Calculated properties

Q: What does r2SCAN give for A15 Ti3Ir?
A: The density of states within about 0.4 eV of the Fermi energy is 1.233 states/eV per atom.

Task: estimate the rev-vdW-DF2 result for a Pd-for-Ag substitution in Zr3Ag [Pm-3n] (25% Pd doping).
Answer: density of states within about 0.4 eV of the Fermi energy 1.180 states/eV per atom

Task: estimate the HSE06 result for Cr substituting for Mo (next to 9 Mo, 2 Ta and 3 Ti) in Ti3TaMo8 [Immm] (1 in 24).
Answer: density of states within about 0.4 eV of the Fermi energy 0.580 states/eV per atom

Task: estimate the GAM result for Ti3Co3NiPtAl2 [Cm].
Answer: density of states within about 0.4 eV of the Fermi energy 0.827 states/eV per atom, spin polarization near the Fermi level 1.07 % and max. atomic spin moment ms 1.210 μ_B

Q: What does AM05 give for a Zn-for-Mg substitution in Ca2MgNi2 [C2/m] (substituted fraction x = 1/7)?
A: The density of states within about 0.4 eV of the Fermi energy is 0.499 states/eV per atom.

Task: estimate the r2SCAN result for a neutral vacant Cr site (site 2 of 4) in Ta3Cr8Ga [P3m1] (36 atoms/cell).
Answer: density of states within about 0.4 eV of the Fermi energy 0.812 states/eV per atom

Q: What does N12 give for a Ge-for-In substitution (10-fold site) in NiIn5 [I4/mcm] (substituted fraction x = 1/20) (remark: doubtful)?
A: The density of states within about 0.4 eV of the Fermi energy is 0.365 states/eV per atom.

Task: estimate the HSE06 result for Rh5PtNi2 [Cm].
Answer: density of states within about 0.4 eV of the Fermi energy 0.626 states/eV per atom, spin polarization near the Fermi level -7.75 % and max. atomic spin moment ms 1.372 μ_B